thermal Ir ALD on Ir(211) with CpIr(C2H4)2 as the precursor and NH₃ as the co-reactant, doses: 10 Pa for 2 s then 100 Pa for 10 s, with 5 s purges by a mean-field microkinetic model on r2SCAN+rVV10//rev-vdW-DF2 (worse than guessing on published processes) (remark: this model missed its lab check; every site acts as a step edge in the model; the precursor already loosens a ligand as it lands; the model has no sink for the precursor's carbon, so any that stays limits growth; no growth of Ir, with solid C favoured; that may be false, as this functional puts deposition too far uphill) -> net Ir GPC at 100 °C 0.00 atoms/nm², net Ir GPC at 200 °C 0.00 atoms/nm², net Ir GPC at 300 °C 0.00 atoms/nm²